FeTiTaO6 (iron titanium tantalum oxide) [No. 43] by r2SCAN+U → calculated Eg^dir 2.79 eV
Ru3Nb4O14 (ruthenium niobium oxide) [No. 136], (103) surface plane by r²SCAN → γ_surf 1.46 J m⁻²